Simulation summary

Calculations on Al₅GaSbAs₅ [P3m1] ((0001)-plane biaxial strain: -4.5%) with GFN1-xTB (tight binding) (remark: without LO-TO splitting) yield an ω_max(Γ) of 437 cm^-1.
Calculations on TiSn₂S₂Se₄ [P-3m1] ((0001)-plane biaxial strain: +1.5%) with MACE-MPA-0+D3(BJ) (machine-learned potential) yield a strain energy E_s of 4.255 meV per atom and a mean in-plane stress (negative in compression) of 1.914 GPa.
Calculations on Al₃Au₄Hf [P4/mmm] with PET-OMat-S (machine-learned potential) yield an enthalpy of formation of -0.40 eV/atom.
Calculations on Al₂Co₂Si [P-3m1] (uniaxial ε_[0001] = +2%, ε_⊥ = 0) with r2SCAN yield a mean NN distance of 2.385 Å, a min. Al–1NN distance of 2.462 Å and a maximum first-shell bond length around aluminum of 2.849 Å.
With LDA, we obtain for ordered CaSe₀.₅Te₀.₅ [R-3m] a cell volume per atom of 27.3 Å3/atom.
With SevenNet-0+D3(BJ) (machine-learned potential), we obtain for GaCuBeS₃ [Cm] an incompressibility of 80 GPa.
Calculations on B₇P₂N₃Sb₂ [R3m] with r2SCAN yield a lowest ω_opt(Γ) (< 0 if imaginary) of -44.16 cm^-1.
With PBEsol, we obtain for Ac₃K₂CsTe₆ [C2/m] a static relative permittivity of 12.5.
Calculations on Al₂In₄PSb₅ [P3m1] ((0001)-plane biaxial strain: +3%) with r²SCAN+SOC yield a strain energy E_s of 17.64 meV per atom and a mean in-plane stress (negative in compression) of 2.845 GPa.
With PBEsol, we obtain for AlBiS₃ [P2₁/m] a CBM effective mass of 0.38 m0.
With PBEsol, we obtain for IrInS [Pmn21] (remark: doubtful) a CBM effective mass of 0.66 m0.
Calculations on CrCu₂S₄ [I-42m] (at a pressure of 4 GPa) with LDA (remark: without LO-TO splitting) yield an ω_max(Γ) of 498 cm^-1.